Be2FePt [I4/mmm, tetragonal] by r2SCAN meta-GGA → computed band gap 0.00 eV